{"compound": "zirconium titanium oxide ZrTi5O3", "space_group": "P31m", "method": "RPA@r2SCAN", "energy of mixing from Ti2O and Zr2O in the P-3m1 structure [meV/atom]": 39.08}